Computed values

With HSE06, we obtain for rhombohedral InBiS2 (R-3m, No. 166) (ε_biax = +1.6% in the (0001) plane) a theoretical E_g of 0.00 eV.
With PBEsol, we obtain for rhombohedral KNa2YCl6 (R3, No. 146) (ε_biax = +3% in the (0001) plane) a theoretical lowest direct bandgap of 5.210 eV.
With r2SCAN-L, we obtain for Na2UF6 (Immm) a largest on-site spin moment of 1.994 μB.
Calculations on thortveitite-type Cu2As2O7 (+1.6% uniaxial deformation along [001]) with LDA (remark: doubtful: the run may have ended in a false, metastable or unconverged electronic or spin state) yield a DOS within ~0.4 eV of E_F of 0.396 states/eV per atom and a largest on-site spin moment of 0.001 μB.